Al4PAs3 (space group P-4m2)
functional: PET-MAD-S 1.6+D3(BJ) (machine-learned potential)
remark: without LO-TO splitting
highest zone-center phonon frequency: 443 cm-1

Mg2PbSiSb4 (space group I-4), +1.6% biaxial strain in the (001) plane, other dimensions held
functional: DFT-LDA
remark: doubtful: the gap is so narrow that the bands may be crossed or inverted
calculated smallest direct gap: 0.041 eV

Cu3In2AlO6 (space group C2/m)
functional: HSE06 hybrid DFT
remark: doubtful: it includes the strain energy of another functional's geometry
formation energy: -1.51 eV/atom

SnGeO<sub>2</sub> (space group P4/nmm), -1% [100] uniaxial strain
functional: r²SCAN+rVV10
energy relative to the unstrained cell: 0.064 meV/atom
uniaxial stress, positive in tension: -0.133 GPa